Calculated properties

Cs2Cd2OSe2 in C2/m, #12; MACE-MPA-0 (machine-learned potential); formation energy: -1.07 eV per atom
WAl in Pmma, #51; PET-OMAD-S (machine-learned potential); formation energy: 0.05 eV per atom
FeInF6 in R-3, #148; GGA-PBEsol (remark: not the ground state); formation energy: -2.30 eV per atom
Al2SiS in I-42d, #122; AM05 (remark: doubtful: it includes the strain energy of another functional's geometry); formation energy: -0.26 eV per atom
Cd2Zn4S3Te3 in P3m1; LAK (remark: doubtful: it includes the strain energy of another functional's geometry); formation energy: -0.72 eV per atom
Cs2Li3AgCl4I2 in P1; r2SCAN+D3(BJ)-ATM+SOC (remark: doubtful: it includes the strain energy of another functional's geometry); formation energy: -1.78 eV per atom
PbSc2SnO6 in R3, #146; GGA-PBEsol; formation energy: -2.49 eV per atom
In3BAsSb3 in R3m, #160; r²SCAN; formation energy: 0.06 eV per atom
Pt2Ni2CuRu3 in Fmmm, #69; r²SCAN; formation energy: 0.14 eV per atom
LaTaN2Se in P4mm, #99; PET-OMat-S (machine-learned potential); formation energy: -1.43 eV per atom
AsSe2S3F in P1, #1; RPA@r2SCAN (remark: doubtful: it includes the strain energy of another functional's geometry); formation energy: -0.39 eV per atom
Sr2TlGa3P4 in Cm, #8; SOGGA11; formation energy: -0.61 eV per atom